| Formula | Space group | System | Method | Remark | Result |
|---|---|---|---|---|---|
| In3Y2SbTe6 | Cm | - | LDA | doubtful: it includes the strain energy of another functional's geometry | E<sub>f</sub> -0.67 eV/atom |
| rhombohedral Ca<sub>2</sub>Co<sub>3</sub>Au | No. 166 | - | HSE | - | elastic stiffness coefficient c<sub>13</sub> 36.89 GPa; elastic stiffness coefficient c<sub>33</sub> 105.7 GPa; elastic stiffness coefficient c<sub>44</sub> 13.48 GPa; maximum local spin moment 1.893 μB; Hill-averaged Poisson ratio 0.324; longitudinal wave speed c<sub>L</sub> in a polycrystal 3.853 km/s |
| orthorhombic Mo<sub>2</sub>TiSi<sub>3</sub> | No. 38 | +1.5% uniaxial strain along [010] | GGA-PBEsol | - | lowest optical-branch frequency at the BZ center (negative for an imaginary mode) 99.48 1/cm |
| orthorhombic CaMgRh<sub>2</sub>C<sub>2</sub> | No. 69 | - | r²SCAN | - | mean atomic volume 14.9 A^3/atom |
| Sr2Au3Ge | R-3m | -1.5% biaxial strain in the (0001) plane | HSE | - | mean atomic volume 22.8 A^3/atom |
| hexagonal KTlGe | No. 187 | - | PBEsol+D3(BJ) | - | calculated E<sub>g</sub> 0.00 eV |
| trigonal In<sub>2</sub>Al<sub>2</sub>NSb<sub>3</sub> | No. 156 | - | HSE | - | elastic stiffness coefficient c<sub>33</sub> 119.7 GPa; elastic stiffness coefficient c<sub>44</sub> 23.12 GPa; Hill-averaged Poisson ratio 0.345; empirically predicted hardness H<sub>V</sub> 3.018 GPa; longitudinal wave speed c<sub>L</sub> in a polycrystal 4.067 km/s; S-wave velocity of the polycrystalline material 1.978 km/s |
| rhombohedral ZnHfO<sub>3</sub> | No. 148 | - | r²SCAN | without LO-TO splitting | ω<sub>max</sub>(Γ) 670 1/cm |
| tetragonal Ti<sub>2</sub>WNbC<sub>4</sub> | No. 99 | - | HSE | - | mean atomic volume 10.3 A^3/atom |
| Ti3Mg5 | Pmmm | on the lattice of Ti3In5 | GGA-PBEsol | - | total magnetic moment per atom 0.18 μB per atom |
| orthorhombic TaTiW | No. 74 | - | GGA-PBEsol | - | mean atomic volume 16.6 A^3/atom |
| rhombohedral CaNiSi<sub>2</sub> | No. 160 | - | r²SCAN | - | ab-plane ρ × λ 16.93 10⁻¹⁶ Ω m²; ρλ along the c-axis 40.99 10⁻¹⁶ Ω m² |
| tetragonal IrNiSi<sub>4</sub> | No. 123 | - | LDA | - | calculated E<sub>g</sub> 0.00 eV |
| monoclinic In<sub>3</sub>GaSe<sub>3</sub>S | No. 8 | - | rVV10 | - | arithmetic mean of the Voigt and Reuss shear moduli 14.82 GPa; Young's modulus (Voigt–Reuss–Hill average) 38.04 GPa; Hill-averaged Poisson ratio 0.283 |
| Si3GeSn2 | I-4m2 | +2% biaxial strain in the (001) plane | PBEsol+SOC | - | mean atomic volume 25.8 A^3/atom |
| orthorhombic Si<sub>2</sub>CSn | No. 42 | +3.6% biaxial strain in the (001) plane | GGA-PBEsol | - | mean atomic volume 19.3 A^3/atom |